We ran hybrid DFT (HSE06) on the (B$_{Al}$–Sc$_{Al}$) defect complex in AlN (charge +1, spin 1/2, about Cs symmetry, nucleus: Al with 4 N at 1.86 to 1.89 Å, 1.89 Å from the atom with the most spin, mean of 2 alike) (remark: the isotropic part lacks core polarization) and found that its smallest-magnitude principal component of A(²⁷Al) is -24.1 MHz, its ²⁷Al principal hyperfine constant A$_{ii}$ (middle in magnitude) is -27.7 MHz and its principal ²⁷Al hyperfine coupling of largest magnitude is -28.6 MHz.